Simulation summary

* quartz-type GeO2: HSE06 (remark: doubtful: it includes the strain energy of another functional's geometry) energy relative to the P3221 phase 0.04 meV per atom